DFT results

unsupported (110) nanosheet comprising 8 cationic layers of t-HfO₂ (P42/nmc), indexed with a = 3.6 Å, b = 3.6 Å, c = 5.2 Å, coverage of 2 H₂O per 26 Å² on each surface
functional: r2SCAN+rVV10
remark: not checked against measurements; it may have no barrier to the lower form; sensitive to the arrangement of H; only metastable; the k-mesh can miss a band edge
electron affinity (from the bulk band edge, mean of both faces): 0.79 eV

isolated slab with 12 metal-atom layers built from bulk ferroelectric Pca21 Hf₀.₅Zr₀.₅O₂ in the (101) orientation, spontaneous polarization along c, Hf/Zr/Hf/Zr plane sequence, 3 H₂O/37 Å² adsorbed on each face, 1 H⁺/37 Å² shifted from the + face to the − face
functional: r2SCAN+rVV10
remark: not checked against measurements; some molecules are loosely bound and turn easily; sensitive to the arrangement of H; the k-mesh can miss a band edge
electron affinity (from the bulk band edge, polarization's positive face): 1.12 eV
electron affinity (from the bulk band edge, polarization's negative face): 1.29 eV

isolated slab with 8 metal-atom layers built from bulk ferroelectric Pca21 ZrO₂ in the (011) orientation, substitutions of 2 N for 3 O on both sides, 1 per 38 Å² cell on each, polar c-axis
functional: one-shot HSE06 on r2SCAN+rVV10 orbitals and geometries
remark: not checked against measurements; it may have no barrier to the lower form; only metastable; the k-mesh can miss a band edge
electron affinity (from the bulk band edge, polarization's positive face): 0.89 eV
electron affinity (from the bulk band edge, polarization's negative face): 1.84 eV